First-principles data

| Crystal | Space group | Theory | Double refraction at 193 nm calculated from HSE06 hybrid-functional bands | Refractive index n at 193 nm from the HSE06 band structure |
|---|---|---|---|---|
| Li3LuAt6 | C2 | HSE06 hybrid DFT | 0.230 | 2.50 |